Simulation summary

crystal & space group & method & result \\
\hline
Ti4Ir5In intermetallic & P4/mmm & DFT (r2SCAN) & average Bader volume per Ti atom 8.9 Å³; average Bader volume per Ir atom 20.8 Å³; average Bader volume per In atom 14.3 Å³ \\
barium tin sulfide (BaSn3S6) & P2_1/m & r²SCAN+rVV10 & average Bader volume per Ba atom 25.1 Å³; average Bader volume per Sn atom 17.5 Å³; average Bader volume per S atom 27.8 Å³ \\
calcium chromium iridium oxide (CaCrIrO6) & P-31c & DFT (r2SCAN) & average Bader volume per Ca atom 12.3 Å³; average Bader volume per Cr atom 6.6 Å³; average Bader volume per Ir atom 10.9 Å³; average Bader volume per O atom 13.5 Å³ \\
silver gold antimonide (Ag2Au5Sb) & Cmmm & DFT (r2SCAN) & average Bader volume per Ag atom 15.8 Å³; average Bader volume per Au atom 19.2 Å³; average Bader volume per Sb atom 19.7 Å³ \\
Nd2S2Te & P-3m1 & r²SCAN+rVV10 & average Bader volume per Nd atom 20.1 Å³; average Bader volume per Te atom 44.3 Å³; average Bader volume per S atom 29.6 Å³ \\
Ba2CaO6Si2 & R-3m & DFT (r2SCAN) & average Bader volume per Ba atom 26.7 Å³; average Bader volume per Ca atom 10.9 Å³; average Bader volume per Si atom 6.8 Å³; average Bader volume per O atom 17.2 Å³ \\
Ba10Cu5O17 & P-1 & DFT (r2SCAN) & average Bader volume per Ba atom 23.5 Å³; average Bader volume per Cu atom 10.5 Å³; average Bader volume per O atom 13.8 Å³ \\
Cl8H2IK & P-1 & r²SCAN+rVV10 & average Bader volume per K atom 22.7 Å³; average Bader volume per H atom 3.9 Å³; average Bader volume per I atom 17.0 Å³; average Bader volume per Cl atom 32.4 Å³ \\
LaGaAl intermetallic & P-6m2 & DFT (r2SCAN) & average Bader volume per La atom 24.7 Å³; average Bader volume per Ga atom 31.9 Å³; average Bader volume per Al atom 17.5 Å³ \\
calcium zirconium nickel arsenide (CaZrNi2As2) & P6_3/mmc & DFT (r2SCAN) & average Bader volume per Ca atom 13.7 Å³; average Bader volume per Zr atom 13.8 Å³; average Bader volume per Ni atom 15.9 Å³; average Bader volume per As atom 23.0 Å³ \\
scottyite (BaCu2O7Si2) & - & r²SCAN+U & average Bader volume per Ba atom 24.9 Å³; average Bader volume per Cu atom 11.7 Å³; average Bader volume per Si atom 2.8 Å³; average Bader volume per O atom 14.7 Å³ \\
lanthanum palladium platinum oxide (La2PdPtO6) & C2/m & DFT (r2SCAN) & average Bader volume per La atom 18.1 Å³; average Bader volume per Pd atom 16.0 Å³; average Bader volume per Pt atom 12.9 Å³; average Bader volume per O atom 11.8 Å³ \\
titanium copper antimonide (Ti2CuSb3) & P-4m2 & DFT (r2SCAN) & average Bader volume per Ti atom 11.4 Å³; average Bader volume per Cu atom 15.4 Å³; average Bader volume per Sb atom 26.7 Å³ \\
Lu2Ni12As7 & P-6 & DFT (r2SCAN) & average Bader volume per Lu atom 13.9 Å³; average Bader volume per Ni atom 11.5 Å³; average Bader volume per As atom 16.4 Å³ \\
yttrium nickel gallium silicide (YNi2GaSi) & P4/nmm & DFT (r2SCAN) & average Bader volume per Y atom 14.5 Å³; average Bader volume per Ni atom 15.3 Å³; average Bader volume per Ga atom 15.7 Å³; average Bader volume per Si atom 15.5 Å³ \\
C5H5Br2N & Pca21 & r²SCAN+rVV10 & average Bader volume per C atom 10.4 Å³; average Bader volume per H atom 5.3 Å³; average Bader volume per N atom 12.7 Å³; average Bader volume per Br atom 38.3 Å³ \\